Calculated properties

We ran r²SCAN+rVV10 on nido-pentaborane (I4mm, No. 107) and found that its magnetic moment per atom is 0.00 μB/atom.
When AgAlCl4 (I-4) is calculated with HSE06, the calculated E$_g$^dir is 5.33 eV.
We ran PBE on LaCu3Mn4O12 (Im-3) and found that its site magnetic moment (max.) is 2.51 Bohr magnetons, its J$_s$ is 0.59 T, its magnitude of the spin polarization at the Fermi level is 98 % and its energy of the lowest non-ferromagnetic order relative to the ferromagnetic state is 68 meV per magnetic atom.
We ran r2SCAN on Li7Mn5As6 (C222) and found that its atomic volume is 18.2 Å^3/atom.
When barium zinc fluoride (I$\bar{4}$2m, No. 121) is calculated with HSE06, the magnetic moment per atom is 0.00 μB/atom.
When K$_5$Mn$_6$Sb$_6$ (Cmm2, No. 35) is calculated with PBE, the magnetic moment per atom is 0.00 μB/atom.
When TaNiBi (Pmma) is calculated with r2SCAN, the theoretical density is 11.81 g/cc, the cohesion energy is 4.98 eV atom⁻¹ and the total DOS at the Fermi energy is 0.931 per eV per atom.
When Be$_2$B$_2$PN$_5$ (C2, No. 5) is calculated with HSE06, the calculated bandgap energy is 4.89 eV.
When Al$_2$HfSe$_4$ (P3m1, No. 156) is calculated with r2SCAN, the atomic volume is 26.6 Å^3/atom.
We ran r²SCAN+U on KNa2CrF6 (P4mm) and found that its site magnetic moment (max.) is 2.34 Bohr magnetons, its J$_s$ is 0.00 T and its energy of the lowest non-ferromagnetic order relative to the ferromagnetic state is -15 meV per magnetic atom.
We ran r²SCAN+U on SrFeGe$_2$O$_6$ (C2/c, No. 15) and found that its E$_{form}$ is -2.20 eV atom⁻¹.
When CsBaCl3 (I4/mcm) is calculated with r²SCAN0, the magnetic moment per atom is 0.00 μB/atom.